First-principles data

| Formula | Space group | System | Functional | Nearest-neighbour distance of In in the bulk, charge state -1 [Å] | Löwdin charge of In in the bulk, charge state -1 [e] |
|---|---|---|---|---|---|
| SiC | P63mc | In on the Si sublattice at the C-terminated core of the Frank partial dislocation of vacancy character, 4H polytype, Burgers vector 1/4[0001], line along ⟨11-20⟩, fault plane (0001), lowest core structure found, one defect per 12.3 Å of line | r2SCAN meta-GGA | 2.12 | 0.66 |